Computed values

TbDyAg2Te4 in Cmm2, #35 was studied in r2SCAN+rVV10, where its nearest neighbours (Ag–Te) equals 2.89 Å, its nearest neighbours (Dy–Te) equals 3.01 Å and its nearest neighbours (Tb–Te) equals 3.02 Å.